DFT results

A (101) thin film of NbRh (approximately 11 Å thick, with Ta on the outermost Nb sites) was studied in optB86b-vdW, where its mean density of states in a window of roughly ±0.2 eV centred on EF equals 0.666 states/eV per atom.

The (11-20) surface of MgTi2C (space group R-3m) (9.2 Å film) was studied in HSE (remark: doubtful: it includes the strain energy of another functional's geometry), where its surface formation energy equals 2.30 J m-2.

A Na-on-Mg substitution in orthorhombic magnesium metasilicate perovskite (1 of 8 replaced) was studied in HSE, where its calculated largest energy gap near the Fermi level equals 6.442 eV, its calculated gap between the highest occupied and lowest unoccupied levels equals 1.222 eV, its net spin magnetisation per cell equals 1 μB and its maximum local spin moment equals 0.578 μB. In the lab, undoped MgSiO3 (enstatite, Pbca) shows a band gap of 8.8 eV (300 K, normal-incidence specular reflectance).

A (001) thin film of YPt4Ge (about 14 Å thick, orientation given in the ordered crystal's axes, with lanthanum in place of the outermost yttrium) was studied in GGA-PBEsol, where its average nearest-neighbour interatomic distance equals 2.588 Å, its separation of the outermost nuclei along the surface normal equals 11.93 Å and its dNN between a substituted site and the rest of the film equals 2.916 Å.

the trigonal Sc2Pt3Sn (10-10) surface (space group P-3m1) (8.0 Å thick) was studied in vdW-DF3-opt2, where its mean density of states in a window of roughly ±0.2 eV centred on EF equals 0.574 states/eV per atom.

MnS6F2 (space group C2/m) was studied in LDA (remark: not the ground state; doubtful), where its directionally averaged hole effective mass (harmonic mean) equals 3.278 m0.

Within r²SCAN, an Ag-on-Au substitution (next to 1 Au, 4 Bi, 4 Cu and 1 Sn) in tetragonal Au2Cu2SnBi (space group I4mm) (1 of 10 replaced) is found to have a mean density of states in a window of roughly ±0.4 eV centred on EF of 0.335 states/eV per atom.

Within r²SCAN, a neutral Hf-on-Fe antisite in tetragonal Hf3Ru4Fe (space group P4/mmm) (32-site supercell) is found to have a mean density of states in a window of roughly ±0.4 eV centred on EF of 0.257 states/eV per atom, a spin polarisation near the Fermi level of 14.25 %, a net spin magnetisation per cell of 13.5 μB and a maximum local spin moment of 3.506 μB.

Ti2NiAl3 (space group P63/mmc) was studied in optB88-vdW, where its mean density of states in a window of roughly ±0.4 eV centred on EF equals 0.906 states/eV per atom, its spin polarisation near the Fermi level equals -8.61 % and its maximum local spin moment equals 0.515 μB.

the rhombohedral Zr3N2 (11-20) surface (space group R3m) (8.0 Å thick) was studied in HSE, where its calculated band gap equals 0.00 eV.

tetragonal TiPtPd2 (space group P4/mmm) was studied in r²SCAN, where its cell length a equals 3.873 Å, its length of lattice vector c equals 3.959 Å, its theoretical density equals 12.75 g/cm^3, its average nearest-neighbour interatomic distance equals 2.738 Å and its mean Ti–neighbor distance (12 nearest neighbors) equals 2.759 Å.

cubic MgYCu4 (space group F-43m) was studied in HSE, where its calculated band gap equals 0.00 eV.

Within GGA-PBEsol, S substituting for N in Ti4WC4N (space group R-3m) (1 in 4) is found to have an energy of substitution of 2.24 eV.

Within GGA-PBEsol, Cu5Co2PtNi6 (space group Cm) is found to have a volume per atom of 11.1 A^3/atom.

Within MACE-MPA-0 (machine-learned potential), the tetragonal Zr4CoAg (101) surface (space group P4/mcc) (6.2 Å thick) is found to have a surface formation energy of 1.47 J m-2.

Within r²SCAN, tetragonal Ca2ScAg3 (space group P4/mmm) is found to have a cell length a of 3.550 Å and a length of lattice vector c of 11.01 Å.

the monoclinic strontium pyroniobate (110) surface (space group C2/m) (16.9 Å thick) was studied in HSE03, where its E_vac − E_VBM equals 7.06 eV.

A neutral Bi vacancy (6-fold site) in Ba3Sc2Bi4 (space group C2/m) (27-atom cell, from the pure elements) was studied in r²SCAN, where its defect formation enthalpy ΔHf equals 2.18 eV.

Within r²SCAN, the orthorhombic IrAgGe2 (100) surface (space group Pmn21) (5.5 Å thick) is found to have a mean density of states in a window of roughly ±0.2 eV centred on EF of 0.475 states/eV per atom.

Within HISS, a Cd-on-In substitution in hexagonal Y3Rh2AuIn3 (space group P-62m) (11.1% Cd doping) is found to have a mean density of states in a window of roughly ±0.4 eV centred on EF of 0.495 states/eV per atom.

The (100) surface of La5SiTe4 (space group I4/m) (10.0 Å film) was studied in GGA-PBEsol, where its surface formation energy equals 0.83 J m-2.

Within r²SCAN, Cs substituting for Ra in RaO (space group Fm-3m) (1 in 16) is found to have a maximum local spin moment of 0.107 μB.

ZnHgGe2P3As (space group P1) was studied in r²SCAN, where its volume per atom equals 21.8 A^3/atom.

Within r2SCAN+D3(BJ), Pt4Cu3 (space group R3) is found to have a mean density of states in a window of roughly ±0.4 eV centred on EF of 0.748 states/eV per atom.

the tetragonal Sc4Co (101) surface (space group I4/m) (8.9 Å thick) was studied in PET-OMat-S (machine-learned potential), where its surface formation energy equals 1.33 J m-2.

Within HSE06+D3(BJ), a S-on-Se substitution (site 2 of 8) in trigonal Hf2ZrSnSe8 (space group P3m1) (1 of 24 replaced) (remark: doubtful: it includes the strain energy of another functional's geometry) is found to have an energy of substitution of -0.43 eV.

triclinic Nb3WO6 (space group P1) was studied in GGA-PBEsol (remark: doubtful: it relaxed to a cell whose proportions differ from the given one's by over 8%), where its mean density of states in a window of roughly ±0.4 eV centred on EF equals 0.611 states/eV per atom.

Within r2SCAN+D3(BJ), Nb2Mo2O11 (space group R-3m) is found to have a cell length a of 5.644 Å and a length of lattice vector c of 25.09 Å.

A Pd-on-Zn substitution (site 3 of 3) in 6H-zinc sulphide (space group P63mc) (1 of 18 replaced) was studied in MVS, where its net spin magnetisation per cell equals 2 μB and its maximum local spin moment equals 1.044 μB.

A Sc-on-Ca substitution in hexagonal CaCdPH (space group P63mc) (1 of 8 replaced) was studied in PET-MAD-S 1.6 (machine-learned potential), where its energy of substitution equals 0.57 eV.

A neutral Ge-on-Al antisite in trigonal Co2Al2Ge (space group P-3m1) (30-atom supercell, referenced to the pure elements) was studied in LDA (remark: doubtful: it includes the strain energy of another functional's geometry), where its defect formation enthalpy ΔHf equals 0.30 eV.

Within HSE, monoclinic BaTiS4 (space group C2/c) is found to have a calculated band gap of 2.20 eV.